Simulation summary

Q: What does r²SCAN give for the rearranged configuration of N initially on the Os site in cubic OsSi (osmium monosilicide) in No. 221 (remark: not checked against measurements; a host atom left its site as it relaxed)?
A: The formation energy relative to the most stable N site in the extreme Os-rich limit, where a native defect has zero formation energy is 1.32 eV, the formation energy relative to the most stable N site in the extreme Si-rich limit, where a native defect has zero formation energy is 0.00 eV and the E_f − E_f,min for N sites at mid-range chemical potentials is 0.00 eV.